Simulation summary

Q: What does PBEsol on HSE06 geometries give for a nearest-neighbor N_O–La_Zr pair in monoclinic ZrO₂ in No. 14 (charge -1, spin 1/2, on the O site with 4 Zr at a mean 2.21 Å, about C1 symmetry, nucleus: Zr with 6 O at 2.06 to 2.26 Å and 1 N at 2.28 Å, 2.28 Å from the atom with the most spin) (remark: this charge is never the stable one)?
A: The quadrupole coupling eQVzz/h of ⁹¹Zr is -17.9 MHz and the net spin on the atom (in its Voronoi cell) is -0.003 electrons.

Task: estimate the DD-PBE0 on HSE06 geometries result for F on O's site next to N on O's site in ZrSiO4 in I41/amd (charge +1, spin 1/2, about Cs symmetry, nucleus: Zr with 6 O at 2.05 to 2.25 Å, 1 N at 2.30 Å and 1 F at 2.34 Å, 2.3 Å from the atom with the most spin).
Answer: quadrupole coupling eQVzz/h of ⁹¹Zr -44.9 MHz and net spin on the atom (in its Voronoi cell) -0.013 electrons

Q: What does DD-PBE0 on HSE06 geometries give for the point defect Pt_Hf in ordered Hf₀.₅Zr₀.₅O₂ in No. 7 (polar orthorhombic phase, Hf and Zr in alternate (001) planes, charge -3, spin 1/2, about C1 symmetry, nucleus: Zr with 7 O at 2.07 to 2.32 Å, 3.9 Å from the atom with the most spin) (remark: not checked against measurements; this charge is never the stable one; the sign means little, as η is near 1)?
A: The quadrupole coupling eQVzz/h of ⁹¹Zr is 23.8 MHz.

Q: What does DD-PBE0 on HSE06 geometries give for a nearest-neighbor Oᵢ–Zr_Ga pair in beta-Ga₂O₃ (charge 0, spin 1/2, on the Ga site with 6 O at a mean 2.00 Å, about C1 symmetry, nucleus: Zr with 7 O at 2.05 to 2.24 Å, part of the defect, 2.08 Å from the atom with the most spin) (remark: this charge is never the stable one)?
A: The quadrupole coupling eQVzz/h of ⁹¹Zr is -33.2 MHz and the net spin on the atom (in its Voronoi cell) is -0.015 electrons.

Q: What does PBEsol on HSE06 geometries give for Sn on Hf's site next to Zr on Hf's site in monoclinic HfO2 in P21/c (charge -1, spin 1/2, about C1 symmetry, nucleus: Zr with 7 O at 2.02 to 2.27 Å, part of the defect, 3.87 Å from the atom with the most spin) (remark: this charge is never the stable one)?
A: The quadrupole coupling eQVzz/h of ⁹¹Zr is -26.4 MHz and the net spin on the atom (in its Voronoi cell) is 0.022 electrons.

Task: estimate the DD-PBE0 on HSE06 geometries result for a nearest-neighbor Nᵢ–Zr_Al pair in wurtzite AlN in No. 186 (charge +1, spin 1/2, about C1 symmetry, nucleus: Zr with 6 N at 2.03 to 2.66 Å, part of the defect, 2.06 Å from the atom with the most spin).
Answer: quadrupole coupling eQVzz/h of ⁹¹Zr 43.0 MHz and net spin on the atom (in its Voronoi cell) -0.012 electrons

Task: estimate the HSE06 hybrid DFT result for a nearest-neighbor Zr_Y–Hf_Y pair in C-type Y₂O₃ (charge +1, spin 1/2, on the Y site with 6 O at a mean 2.28 Å and the Y site with 6 O at a mean 2.28 Å, about C1 symmetry, nucleus: Zr with 6 O at 2.11 to 2.26 Å, part of the defect and with the most spin) (remark: not checked against measurements).
Answer: quadrupole coupling eQVzz/h of ⁹¹Zr -26.5 MHz and field-gradient asymmetry η 0.68